Computed values

We ran PBE on a PtRh(110) slab (space group P4/mmm) (9.6 Å slab) and found that its DOS near E_F (about ±0.2 eV) is 1.858 states/eV per atom.